1. Mg₂PdAu₈ in C2/m, No. 12, (001)-oriented surface, 6.2 Å thick: PBEsol work function 4.91 eV
2. BaZnAlSi₂ in I-4m2, No. 119, (100)-oriented surface, 8.9 Å thick: PBEsol+D3(BJ) work function 3.47 eV
3. Sc₂Zr₃Zn₂ in R3m, No. 160, (11-20)-oriented surface, 7.2 Å thick: PBEsol work function 3.89 eV
4. TiNiSi₂ in P4/nmm, No. 129, (100)-oriented surface, 10.7 Å thick: vdW-DF work function 4.30 eV
5. YAu₂ in I4/mmm, No. 139, (001)-oriented surface, 4.5 Å thick: PBEsol work function 4.59 eV
6. CuSO₄, free-standing 2D crystal: WC (remark: doubtful) work function 6.86 eV
7. Ba₄PtP in C2/c, No. 15, (001)-oriented surface, 12.7 Å thick: HSE06 work function 2.31 eV
8. TiNiAl₂, (001) surface slab, approximately 12 Å thick, indexed in the ordered unit cell, with Ge on the outermost Al sites: HSE06 work function 4.85 eV
9. ZrPtZn₂ in F-43m, No. 216, (110)-oriented surface, 4.5 Å thick: r2SCAN+SOC work function 4.12 eV
10. Rb₂TaF₂Br₄ in C2/m, No. 12, (110)-oriented surface, 17.8 Å thick: HSE03+SOC work function 3.81 eV
11. Ti₂CSb in P6₃/mmc, No. 194, (11-20)-oriented surface, 8.0 Å thick: LDA work function 4.34 eV
12. CrMnAl₂ in P4mm, No. 99, (110)-oriented surface, 8.2 Å thick: vdW-DF2 work function 4.72 eV
13. CaRhSi in P4/nmm, No. 129, (100)-oriented surface, 10.2 Å thick: PBEsol work function 3.45 eV
14. In₆Al₇ in R-3m, No. 166, (10-11)-oriented surface, 4.8 Å thick: HISS work function 4.33 eV
15. Ti₃Sb in I4/mcm, No. 140, (101)-oriented surface, 11.6 Å thick: LDA work function 3.47 eV
16. Na₂Fe₂OSe₂ in I4/mmm, No. 139, (100)-oriented surface, 10.0 Å thick: HSE06 work function 3.63 eV
17. IrRhZnGa in F-43m, (110) surface, 6.3 Å film: v2-sregTM work function 4.88 eV
18. ScV2B6 in P6/mmm, (10-10) surface, 4.5 Å film: MVS work function 5.48 eV
19. RbTeF₆, (11-20) surface slab, film thickness ~8 Å, plane indexed on the ordered lattice: PBEsol work function 7.02 eV
20. Zr₃PdZn₂ in P4/mmm, No. 123, (110)-oriented surface, 9.4 Å thick: HSE06 work function 4.10 eV
21. TiCrAlC in P-6m2, No. 187, (11-20)-oriented surface, 5.8 Å thick: HSE06 work function 3.45 eV
22. Sn in Pa-3, No. 205, (110)-oriented surface, 8.5 Å thick: LDA (remark: doubtful: the cells may differ in a second way, such as a distortion that only some of them made, so their differences needn't come from the stated change) work function 4.22 eV; vs observed: Sn (white tin, I41/amd): work function = 4.4 eV
23. NiAlNO in P4/nmm, No. 129, (100)-oriented surface, 7.1 Å thick: PBEsol work function 4.22 eV
24. RbO₃ in P2₁/c, No. 14, (010)-oriented surface, 8.5 Å thick: HSE06 (remark: doubtful: this k-mesh is coarse for a metal) work function 4.37 eV